Ta2CuS4 in P3m1, Br substituting for S (site 3 of 4), 1 in 16 by GGA-PBEsol (remark: doubtful) → density of states within about 0.4 eV of the Fermi energy 0.270 states/eV per atom